formula & case & method & shortest nonbonded distance from adsorbate O to surface Co [Å] \\
\hline
Mo(CO)₆ on (1×1)-H/Co(0001), H at fcc sites & coverage 1.19 per nm², intact & r2SCAN+rVV10 & 3.47 \\